Simulation summary

optB86b-vdW on r2SCAN geometries gives sodium impurity atoms dissolved in ZrB2 [P6/mmm] (chemical-potential range limited by precipitation of the pure elements or by vacancies forming spontaneously, without other compounds as competing phases) (remark: the same calculation in r2SCAN missed its lab check; may not be converged with the cell's size; this route is in doubt) an equilibrium activation energy for diffusion by the Zr vacancy mechanism, relative to its most stable site (Zr-rich limit) of 10.74 eV and an activation energy for Zr-vacancy-mediated diffusion at equilibrium under B-rich conditions, referenced to the most stable site of 7.58 eV.